{"compound": "a-InGaZnO4 obtained at a quenching rate of 3 K ps⁻¹", "system": "interstitial H (charge 0; as H on metal; nearest metals Zn at 1.7 Å, Ga at 2.2 Å, Ga at 2.7 Å, In at 2.9 Å and Zn at 3.2 Å)", "method": "HSE06 on r2SCAN geometries", "remark": "not checked against measurements; a learned potential made the glass; this form is never the stable one in HSE06", "rms EPR linewidth ΔB_rms (whole pattern, In, Ga and H hyperfine structure) [mT]": 16.7, "standard deviation of the full EPR spectrum due to In, Ga and H hyperfine splittings excluding the largest-contributing nucleus [mT]": 6.4, "unpaired-spin participation ratio relative to the cell size (about 170 atoms)": 0.032}
{"compound": "amorphous In-Zn-O with In:Zn = 1:3", "system": "O vacancy holding two H (charge +1; with a neutral H atom or a hole on O)", "method": "DFT (r2SCAN)", "remark": "not checked against measurements; a learned potential made the glass; such forms are almost never the stable ones; some sites aren't minima in HSE06; some sites ionize in HSE06", "rms width of the whole ESR spectrum from In, Ga and H hyperfine splittings (mean of 4 sites) [mT]": 11.0, "rms width of the whole ESR spectrum from In, Ga and H hyperfine splittings (smallest of 4 sites) [mT]": 7.9, "maximum standard deviation of the full EPR spectrum due to In, Ga and H hyperfine coupling among 4 sites [mT]": 14.2, "1σ scatter over 4 sites in the square root of the second central moment of the full ESR spectrum from In, Ga and H hyperfine splittings [mT]": 2.8}